| compound | space group | theory | transport spin polarization (negative if minority spins dominate) [%] | smallest unscreened plasma frequency for any polarisation direction [eV] | free-carrier plasma frequency along the direction where it is highest [eV] | resistivity–MFP product [10⁻¹⁶ Ω m²] | resistivity × electron MFP, best axis [10⁻¹⁶ Ω m²] | ρ0λ along the worst transport axis [10⁻¹⁶ Ω m²] |
|---|---|---|---|---|---|---|---|---|
| NiAs-type IrSn | - | DFT (r2SCAN) | 0.00 | 5.32 | 6.91 | 11.3 | 10.1 | 14.9 |
| ScCu3Al2 | P-3m1 | DFT (r2SCAN) | 0.00 | 5.17 | 5.80 | 11.7 | 10.9 | 12.1 |